Simulation summary

IrNiCr [P2$_{1}$/m] by r2SCAN => shortest Cr–Ir distance 2.53 Å, shortest Ni–Ir distance 2.54 Å
C$_{14}$H$_{18}$Cl$_{2}$N$_{2}$Pt [P2$_{1}$/c] by r2SCAN+rVV10 => m$_{e}$* (⊥ ab) 3.7 m_e, m$_{e}$* along b 10 m_e, electron effective mass along a 30 m_e